Computed values

| Formula | Space group | Theory | Minimum swap energy ΔE_swap over pairs of unlike atoms [eV] |
|---|---|---|---|
| monoclinic NaTaTe2 | No. 11 | r2SCAN+rVV10 | 3.39 |